Calculated properties

the gas-phase ligand exchange NiCl2 + SiH2I2 → NiClI + SiH2ClI was studied in PW6B95-D3(BJ)//ωB97X-D3(BJ) (remark: not checked against measurements), where its H(TS) − H(separated reactants) at 298 K on the triplet (S = 1) surface equals -10.6 kJ mol⁻¹.

Within B3LYP-D4/C-PCM, the H3PO4-facilitated splitting of the Si–N linkage of Si(NH2)2F-NH2 (a molecular model of silicon nitride) by water in aqueous media (3 additional explicit water molecules, 1 M etchant, associative mechanism) (remark: this method missed its lab check; another of the molecules may react from a side branch more easily; ωB97M-V's Si-N barriers are far below those from measured etch rates) is found to have an increase in Gibbs energy at 25 °C across the pair of points setting the barrier in ωB97M-V of 46.1 kJ mol⁻¹.

An ordered substitutional alloy with Hf occupying 1/16 of the Cu sites in copper (#225) (charge-neutral Cu15Hf supercell (Im-3m) under uniaxial tensile stress along [110]) was studied in r²SCAN, where its d(Cu–Cu) (most elongated Cu–Cu bond, tensile strain ε = 5.5%) equals 2.701 Å, its d(Cu–Cu) (most elongated Cu–Cu bond, tensile strain ε = 6%) equals 2.719 Å, its d(Cu–Cu) (most elongated Cu–Cu bond, tensile strain ε = 6.8%) equals 2.746 Å and its d(Cu–Cu) (most elongated Cu–Cu bond, tensile strain ε = 7.5%) equals 2.772 Å.

Within RPBE//r2SCAN+rVV10, the reaction GaCl3(g) → GaCl2* + Cl* (dissociative adsorption; GaCl2 goes to the N rest atom and Cl to the Al adatom) at an adatom and the nearest rest atom (bare Al and bare N) on clean AlN(000-1)-(2×2) surface with Al adatoms (1.00 nm² surface cell) (remark: not checked against measurements) is found to have an E_ads before reaction (negative = bound) of -3.90 eV.

Nb replacing Ge in argutite (germanium dioxide) was studied in r²SCAN, where its net atomic charge of Nb from Bader analysis, defect charge state +1 equals 2.96 e.

Within r²SCAN, an O atom (bonded to 3 In at 2.08 to 2.18 Å) in amorphous In-Ga oxide (In:Ga = 2:1) (defect-free, quenched sample 7) (remark: such values missed their lab check; a learned potential made the glass) is found to have a ¹⁷O quadrupole coupling C_Q (eQV_zz/h) of 2.47 MHz and an EFG tensor asymmetry of 0.88.

wurtzite AlN containing 25 at.% dysprosium relative to total cations (σ = 0, Al36Dy12N48 SQS (one configuration), lowest path found for P reversal of 48 f.u., no constraint on the path) was studied in GGA-PBEsol (remark: not checked against measurements), where its polarization reversal barrier equals 61.0 meV per formula unit.

Cl adsorbed on clean Au(100), coverage 3.0 nm⁻² (1.34 nm² surface cell) was studied in r2SCAN+rVV10, where its average Bader charge on added Cl atoms coordinated to 2 Au equals -0.41 e and its mean Cl-Au bond length for added Cl bonded to 2 Au equals 2.472 Å.

Within HSE06 on r2SCAN geometries, an O atom (bonded to 2 In and 1 Ga; 3.39 Å from the defect) at an O vacancy (charge +2; the missing O was bonded to 2 In and 2 Ga; nearest metals Ga at 2.3 Å, In at 2.3 Å, Ga at 2.4 Å, In at 2.6 Å and Ga at 3.4 Å) in amorphous oxide of In and Ga in the atomic ratio 3:1 (remark: such values missed their lab check; a learned potential made the glass; includes a lasting rearrangement of the glass) is found to have a ¹⁷O quadrupole coupling C_Q (eQV_zz/h) of 6.51 MHz.

Interstitial Co in Al7BN8 (Cm) (an ordered alloy) was studied in HSE (remark: a lower state may be missing; this method missed its lab check on levels), where its emission FWHM at 300 K for hole capture in charge state 0 equals 0.70 eV.

a single hafnium adatom at a close-packed step of Ta(110) was studied in GGA-PBEsol (remark: the same calculation in r2SCAN+rVV10 missed its lab check on metal adatoms), where its Ead at the lower side of the step edge (isolated-atom reference, negative = stable) equals -7.384 eV.

A surface Hf atom (bonded to 7 O; 2.0 Å below the adsorbate-free surface's top heavy atom) beside reacted HCl (split into Cl (on Hf) and H (on O)) on (-111) face of monoclinic-phase HfO2 hydroxylated to 2.3 terminal and 2.3 bridging OH nm⁻² with 2.3 coadsorbed H2O nm⁻² (coverage 0.76 × 10¹⁴ cm⁻²) was studied in HSE06 ΔSCF on r2SCAN+rVV10 geometries (remark: its lab check passed, but had no case like this; its calibration, in a metal, may not carry over; other products may be lower; less sure for a transition metal in a compound), where its Hf 4f7/2 BE (vs. E_vac of the adsorbate-free surface, one-point calibration to experiment) equals 21.11 eV.

An F atom (in HF, which has no bond to the surface; bonded to H; accepting an H bond from O, donating an H bond to O) of reacted atomic F (turned into HF (with H from the slab, with no bond to the surface)) on (0001)-oriented α-Al2O3 with its surface hydroxylated to 15.3 bridging OH per nm² (coverage 0.73 × 10¹⁴ cm⁻²) was studied in r2SCAN+rVV10 (remark: other products may be lower), where its d(F–H) equals 0.97 Å, its H···A distance as acceptor A in O–H···A equals 2.06 Å, its H···acceptor distance of the hydrogen bond donated to O equals 1.54 Å and its perpendicular height above the outermost heavy atom of the adsorbate-free substrate equals 2.2 Å.

An H atom (neighbours Zn at 1.65 Å (which has 3 O), Ga at 1.78 Å (4 O); nearest O at 2.52 and 2.53 Å) at an O vacancy holding one H (charge +1; as H on metal; the missing O was bonded to 1 Ga and 2 Zn; nearest metals Zn at 2.0 Å, Ga at 2.1 Å, Zn at 2.3 Å, Ga at 2.9 Å and Ga at 3.2 Å) in amorphous oxide of Ga and Zn in the atomic ratio 1:1 was studied in LAK on r2SCAN geometries (remark: such values missed their lab check, which had only other elements; a learned potential made the glass), where its quadrupolar coupling C_Q(²H) equals 0.066 MHz and its EFG tensor asymmetry equals 0.32.

Within r²SCAN, a Zn atom (bonded to 4 O; 2.28 Å from the defect) at interstitial H (charge +1; as a hydroxyl; nearest metals Zn at 2.3 Å, Ga at 2.5 Å, Zn at 2.5 Å, In at 2.7 Å and Ga at 2.9 Å) in amorphous In-Ga-Zn oxide (In:Ga:Zn = 2:1:2) (remark: not checked against measurements; a learned potential made the glass; without the cell's charged background, about 0.2 eV higher per unit of positive charge; with the core hole its sign may differ) is found to have a Zn 1s XPS binding energy shift (initial-state approximation) referenced to the mean of all Zn sites in the defect-free film of -0.13 eV and an initial-state Zn 1s core-level binding energy shift relative to the same atom in the defect-free structure of 0.02 eV.

An In atom (bonded to 6 O; 2.73 Å from the defect) at an O vacancy holding two H (charge +2; as one H on metal and a hydroxyl; the missing O was bonded to 2 In and 1 Zn; nearest metals Zn at 1.9 Å, In at 2.3 Å, In at 2.5 Å, Zn at 2.7 Å and In at 3.4 Å) in amorphous oxide of In and Zn in the atomic ratio 5:1 was studied in r²SCAN (remark: not checked against measurements; a learned potential made the glass; without the cell's charged background, about 0.2 eV higher per unit of positive charge; with the core hole its sign may differ), where its In 1s XPS binding energy shift (initial-state approximation) referenced to the mean of all In sites in the defect-free film equals 0.09 eV and its initial-state In 1s core-level binding energy shift relative to the same atom in the defect-free structure equals 0.22 eV.

Be replacing Si in β-silicon carbide (N↑ − N↓ equivalent to 2 μB at q = 0 and 1 μB at q = -1) was studied in DD-r2SCAN (remark: the spin is unsure; such values missed their lab check), where its vertical transition energy for radiative electron capture, initial charge state 0 equals 1.45 eV and its vertical excitation energy from the VBM to the defect level, initial charge state 0 equals 1.15 eV.

Within r²SCAN, Mo2C (Pbcn) (ζ-Fe2N-type structure, axes a < c < b, in tension along [010], other stresses relaxed) is found to have a d(Mo–C) of the most stretched bond at tensile strain ε = 0% of 2.104 Å, a d(Mo–C) of the most stretched bond at tensile strain ε = 1% of 2.110 Å, a d(Mo–C) of the most stretched bond at tensile strain ε = 2.5% of 2.119 Å, a d(Mo–C) of the most stretched bond at tensile strain ε = 5% of 2.137 Å, a d(Mo–C) of the most stretched bond at tensile strain ε = 7.5% of 2.155 Å and a d(Mo–C) of the most stretched bond at tensile strain ε = 10% of 2.176 Å.

one C atom on free-standing graphene with a six-atom hole (one ring) whose 6 rim atoms each carry one H was studied in r2SCAN+rVV10 (remark: barely checked against measurements; a lower site may be missing; a lower state that displaces an atom of the sheet isn't counted), where its Eb (most stable site, vs. free atom, positive when bound) equals 3.62 eV and its change in adsorption energy from the pristine sheet to the deepest site, negative if more strongly bound equals -2.62 eV.

P42/nmc-phase Hf0.5Zr0.5O2 whose cation sites are 12.5% Tm and whose O sites are 3.12% vacant, the vacancies compensating the dopant (stress-free, Hf14Zr14Tm4O62 SQS supercell, one configuration) was studied in r2SCAN+rVV10, where its cell volume per cation equals 33.44 Å³.

Within optB88-vdW on rev-vdW-DF2 geometries, an ordered monolayer of the phosphonic acid C6H2F5O3P (R-PO(OH)2 → RPO3H* + H*, R = pentafluorophenyl, H* on a surface anion) on bare SnO2(110) in the rutile structure (grafting density 3.11 molecules/nm², 2 per simulation cell) (remark: this kind of calculation missed its lab check; sensitive to the slab's thickness; such changes were mostly too negative; protons moved, so the layer isn't quite the equation's product) is found to have a change in work function after coating, taken as the vacuum-level step with band bending neglected of -0.07 eV.

Within r²SCAN, Cl on Te's site next to In on Cd's site in zinc-blende CdTe (F-43m) (charge 0, C3v symmetry, local vibrational mode: the only one, 2-fold degenerate) (remark: may lie within the host's longitudinal optical band) is found to have a squared amplitude of the normalised mass-weighted eigenvector on a Cd atom 2.75 Å from the defect Cl, 3rd largest of 3 such values of 0.10.

Within HSE06-D3(BJ), the band of the antisymmetric Si-C stretch of CH3 bonded to Si (mixed with the rock of CH3 bonded to Si; one mode per cell) at the reacting site after the step O-H* + SiMe3(NMe2) → O-SiMe3* + HNMe2 on α-quartz SiO2(10-10) (7.6 vicinal silanols nm⁻²) (cell area 1.3 nm²) (remark: such values missed their lab check in r2SCAN+rVV10; the product may have lower forms; less sure, as it couples to atoms that were held) is found to have a harmonic normal-mode frequency of 699 cm-1.

Within HSE, the Li–Fe complex (Li_Ga–Fe_Ga) in β-gallium oxide (charge +1, spin 3, on the Ga site with 4 O at a mean 1.84 Å and the Ga site with 6 O at a mean 2.00 Å, about C1 symmetry, nucleus: Fe with 6 O at 1.71 to 2.13 Å, part of the defect and with the most spin) is found to have a Voronoi spin population of the atom of 3.559 electrons, a PAW-sphere s spin population of the atom of 0.012 electrons, a site-projected net spin of p character (PAW sphere) of 0.016 electrons and a d-orbital spin population in the atom's PAW sphere of 3.494 electrons.

Within GGA-PBEsol, fcc Rh Σ3(112)[1-10] symmetrical tilt grain boundary with Co solute (solute coverage of one atom per 0.71 nm²) (remark: the same calculation in r2SCAN missed its lab check) is found to have a min E_seg vs. substitutional solute in bulk Rh (E_seg < 0: segregation favored) of -0.16 eV.

An ordered monolayer of the phosphonic acid C11H25O3P (R-PO(OH)2 → RPO3H* + ½ H2, R = undecyl) on bare RuAl(110) surface (grafting density 3.19 molecules/nm², 2 per simulation cell) was studied in r2SCAN+rVV10 on rev-vdW-DF2 geometries (remark: this kind of calculation missed its lab check; r2SCAN+rVV10's magnetism here may be an artefact; such changes were mostly too negative), where its work function change upon coating equals -1.53 eV.

Within harmonic transition-state theory on RPBE//rev-vdW-DF2, Cl transfer from adsorbed Ti(CH3)Cl3 to the Si/Ti-terminated C54-TiSi2(131) surface (unit cell with a < b < c) to give Ti(CH3)Cl2* and Cl* (remark: the barrier may be too low, as DFT didn't follow the whole path; it probably has a faster way to split) is found to have a log10 of the forward rate constant in s⁻¹ at 200 °C of 11.6, a log10 of the forward rate constant in s⁻¹ at 300 °C of 11.8, a log10 of the forward rate constant in s⁻¹ at 400 °C of 11.9, a 300 °C reverse rate constant per site at unit coverages, log10(k/s⁻¹) of -0.3 and a log₁₀ of the surface reaction probability per collision from the gas phase at 300 °C of 0.0.

interstitial O near the interface of SiO2 on the polar faces of 4H-SiC (2.2 Å into the 4H-SiC from interface 2, the C face, (000-1), of 4H-SiC against SiO2, bonded to 3 Si at charge +2, bonded to 1 C + 2 Si at charge -2) was studied in HSE (remark: one site in one model; involves a charge that breaks a bond of the interface's own; the defect moves or rebonds away from this site; its depth differs with its charge), where its net spin moment of the cell at charge +1 equals 1 Bohr magnetons, its d(O–Si), shortest bond of the O atom, q = +1 equals 1.715 Å, its q_IAO(O), charge state +1 equals -0.80 e and its maximum on-site spin moment from Hirshfeld partitioning, on C, charge state +1 equals 0.43 Bohr magnetons.

Within r2SCAN-D4//ωB97X-D3(BJ), the prereaction complex for gas-phase formation of Al(OH)3 and CH4 from Al(CH3)(OH)2 and H2O by protonolysis (spin multiplicity 1) (remark: not checked against measurements) is found to have a ΔH_298 with respect to the isolated reactants of -82.7 kJ mol⁻¹.

Within HSE06-D3(BJ)//r2SCAN+rVV10, the etch step (*Ge)(*GeH)2GeBr + HBr(g) → (*Ge)(*GeH)GeBr2 + *GeH2 (HBr breaking the Ge-Ge chain bond) on Ge(110), with one H on each top Ge atom (1.36 nm² cell) (remark: its k-points omit Γ, so the gap may be too wide) is found to have a calculated Eg of the thin slab before reaction, surface states included of 2.46 eV, a slab HOMO energy vs. vacuum before the reaction step of -5.37 eV, a pre-reaction lowest unoccupied energy level of the slab with respect to vacuum of -2.92 eV, a calculated band gap Eg of the thin slab after reaction (surface states included, any gas-phase product removed) of 1.84 eV, a slab HOMO energy vs. vacuum after reaction, with any gas-phase product removed of -5.57 eV and a lowest unoccupied energy level of the slab relative to vacuum after the reaction step and removal of any gaseous product of -3.73 eV.

H interstitial in amorphous In-Sc-O (In:Sc = 5:1) (EF at the CBM, referenced to ½H2) was studied in r²SCAN (remark: a learned potential made the glass; not checked against measurements; some of its traps are shallow in r2SCAN, and may ionise in a larger cell), where its σ(E_f) over sites, q = -1 equals 0.45 eV.

the reaction N2O* → N2* + O* on Ir(111) precovered with 7.8 CO per nm² (1.03 nm² cell) was studied in optB88-vdW//rev-vdW-DF2 (remark: not checked against measurements; the layer rearranges into a higher form than its reference, and a lower one may exist), where its ΔE_rxn (species adsorbed separately) equals -2.08 eV.